Simulation summary

BiAs2InSe2Te4 in Pm, -3% biaxial strain in the (001) plane by r²SCAN+rVV10 -> average volume per atom 28.5 Å³ per atom
bismuth monotelluride (BiTe) in Fm-3m, cubic by HSE12 (remark: doubtful) -> density of electronic states g(E) within roughly 0.2 eV on either side of the Fermi level 0.767 states/eV per atom
MoCr4Zn in F-43m, cubic by HSE06 hybrid DFT -> ν_VRH 0.304, longitudinal wave speed cL in a polycrystal 6.935 km/s, polycrystalline shear wave velocity 3.680 km/s, Debye temperature from elastic wave velocities 529.3 K
Mg2Zr2NiPdIn2 in P-4m2, tetragonal by DFT-LDA (remark: doubtful: it includes the strain energy of another functional's geometry) -> formation enthalpy -0.34 eV atom⁻¹